Compound  Space group  Theory  Remark  Heat of formation [eV per atom]
ordered In₀.₅Al₀.₅N  P-6m2, No. 187  r2SCAN  -  -0.5
Bi4NO4I  C2/m  SevenNet-0 (machine-learned potential)  -  -0.7
Al₃O₆Y  R3, No. 146  PBEsol  -  -3.2
Ga₂GeS₇Sb₂  P3m1, No. 156  r2SCAN  doubtful: it includes the strain energy of another functional's geometry  -0.4
ordered AlAs₀.₇₅Sb₀.₂₅  P3m1, No. 156  SevenNet-l3i5+D3(BJ) (machine-learned potential)  -  -0.3
MgCd5S3Se3  P3m1  PET-MAD-S 1.6 (machine-learned potential)  -  -0.9
CoAu3AgCd3  P4mm  PET-OMat-S (machine-learned potential)  -  0.0
BiIn₃SeTe₅  Cm, No. 8  r²SCAN+D3(BJ)-ATM  -  -0.3
Ge7Sn  Amm2  SevenNet-l3i5 (machine-learned potential)  -  0.0
Fe₂NiTm  P6₃/mmc, No. 194  PBE  -  -0.2
Ba₂O₆SbTa  R-3, No. 148  PBE  -  -2.5
Sc3Y2N5  R-3m  PBE  -  -1.8